Simulation summary

crystal & space group & system & method & remark & result & measured \\
\hline
MgTe & R3m & - & r²SCAN+rVV10 & - & density 4.38 g/cc; energy relative to the most stable decomposition products 141 meV/atom; cohesion energy 3.05 eV/atom & MgTe (phase not stated): density 3.86 g/cm³ (hexagonal), cohesive energy 2.86 eV per atom (heats of formation) \\
Zr$_{3}$O$_{5}$(O$_{2}$) & P2$_{1}$/c & - & r²SCAN+rVV10 & - & density 5.71 g/cc; energy relative to the most stable decomposition products 115 meV/atom; cohesion energy 7.10 eV/atom & - \\
NaGa4PbSb3 & P-43m & - & r²SCAN+rVV10 & - & density 5.81 g/cc; energy relative to the most stable decomposition products 111 meV/atom; cohesion energy 2.87 eV/atom; density of states at the Fermi level 0.01 per eV per atom & - \\
TiFeLa$_{2}$SiN$_{3}$ & P2$_{1}$/m & - & r2SCAN & - & calculated energy band gap 0.00 eV & - \\
SrCu4As2 & R-3m & (0001) surface & r2SCAN & - & surface energy per unit area 1.07 J m⁻² & - \\
NiFe$_{2}$SiO$_{6}$ & P2$_{1}$/c & - & r²SCAN+U & - & density 4.43 g/cc; energy relative to the most stable decomposition products 53 meV/atom & - \\
(101)-oriented Ti$_{4}$MnGa$_{3}$ surface & P4/mmm & - & r2SCAN & - & work function 4.09 eV & - \\
ScRuMoO$_{6}$ & C2 & - & r2SCAN & the magnetic order is undecided & magnetic moment 0.00 Bohr magnetons per atom & - \\
CuZnO$_{2}$ & C2/m & - & r2SCAN & - & magnetic moment 0.00 Bohr magnetons per atom & - \\
SrZnO & P4/nmm & - & r2SCAN & - & formation enthalpy -1.94 eV/atom & - \\
CuBeO$_{2}$ & P4$_{2}$/mmc & - & r²SCAN+U & - & energy of the FM state above the lowest magnetic order (collinear or noncollinear) 11 meV per magnetic atom & - \\
MnFe$_{5}$B$_{3}$ & P-1 & - & r2SCAN & - & density 7.28 g/cc; energy relative to the most stable decomposition products 24 meV/atom; cohesion energy 5.26 eV/atom; density of states at the Fermi level 0.45 per eV per atom & - \\
La$_{2}$CoN$_{3}$ & Immm & double counting: fixed, bands: pbesol, kelvin: 600 & PBEsol+DMFT at 600 K with a fixed double counting, paramagnetic & - & DMFT bandgap E$_{g}$ in the PM phase 0.0 eV; maximum persistent local moment μ$_{loc}$ (one Cartesian component, paramagnetic DMFT) 1.30 μB; largest DMFT instantaneous on-site magnetic moment (z component) 1.79 μB & - \\
Zr$_{8}$CoNi$_{5}$Pd$_{3}$Pb$_{8}$ & R3m & - & PBEsol & - & density 10.34 g/cc; energy relative to the most stable decomposition products 58 meV/atom; density of states at the Fermi level 0.31 per eV per atom & - \\
ZrO(CO$_{3}$) & P-1 & - & r²SCAN+rVV10 & - & magnetic moment 0.00 Bohr magnetons per atom & - \\
K$_{3}$PtI & P-6m2 & - & HSE06 & - & calculated energy band gap 2.63 eV & - \\
(111)-oriented ScNi$_{3}$H surface & Pm-3m & no spin & r2SCAN & - & work function 4.36 eV & - \\
VPd$_{2}$ & Immm & - & r2SCAN & - & bulk modulus K 179 GPa & - \\
Ru$_{2}$WO$_{7}$ & P2$_{1}$ & - & PET-OMat, harmonic, on a structure that the potential relaxed and DFT didn't & - & lowest Γ-point optical phonon frequency from a machine-learned potential (negative if imaginary) 27 1/cm; MLIP highest zone-center phonon frequency without the non-analytical correction 989 1/cm; phonon ω$_{min}$ over cell-doubling q (ML potential, < 0 if imaginary) 14 1/cm; most negative phonon frequency (MLIP, 0 if no imaginary modes) 0 1/cm; maximum phonon frequency (machine-learning potential) 1018 1/cm; average phonon frequency from a machine-learning interatomic potential 390 1/cm & - \\
wurtzite ZnO & P6$_{3}$mc & no spin & r²SCAN+rVV10 & - & calculated direct gap E$_{g}$^dir 1.19 eV & ZnO (P63mc): band gap 3.2 eV (bulk) \\
Ca$_{3}$YAlTi$_{3}$O$_{12}$ & Pc & - & B3LYP & - & formation enthalpy -3.50 eV/atom & - \\
Sr3Tm2Si5 & P21/m & - & r2SCAN & - & density 4.92 g/cc; density of states at the Fermi level 0.363 per eV per atom & - \\
Ga(CO$_{3}$)F & I4/m & - & r²SCAN+rVV10 & - & formation enthalpy -1.92 eV/atom & - \\
Mo$_{3}$Mn$_{6}$InSi$_{2}$ & Immm & - & r2SCAN & - & formation enthalpy -0.01 eV/atom & - \\
β-V$_{2}$O$_{5}$ & - & - & r²SCAN+rVV10 & - & magnetic moment 0.00 Bohr magnetons per atom & - \\
LiFeSe$_{2}$ & P1 & - & r²SCAN+rVV10 & - & energy advantage of parallel spin alignment over the best alternative arrangement -414.8 meV per magnetic atom & - \\
NiPd$_{5}$P & P4/mmm & double counting: fixed, bands: pbesol, kelvin: 600 & PBEsol+DMFT at 600 K with a fixed double counting, paramagnetic & - & DMFT bandgap E$_{g}$ in the PM phase 0.0 eV; ratio of the DMFT effective mass to the band mass 1.86; γ per formula unit (DMFT) 17.5 mJ/(mol K²); maximum persistent local moment μ$_{loc}$ (one Cartesian component, paramagnetic DMFT) 0.68 μB; largest DMFT instantaneous on-site magnetic moment (z component) 1.08 μB & - \\
Er$_{2}$MnAl$_{3}$ & R-3m & - & r2SCAN & 4f moments left out & magnetic moment 0.58 Bohr magnetons per atom & - \\
LuTa7O19 & P-6c2 & - & HSE06 & - & calculated energy band gap 4.85 eV & - \\
NiHf$_{2}$O$_{6}$ & P321 & - & r²SCAN+U & - & density 8.54 g/cc; energy relative to the most stable decomposition products 115 meV/atom & - \\
BaGeIrO$_{6}$ & P-31c & - & r2SCAN & - & atomic volume 14.6 A^3/atom & - \\
CrV$_{2}$O$_{6}$ & P2$_{1}$ & - & r²SCAN+U & - & bulk modulus K 176 GPa & - \\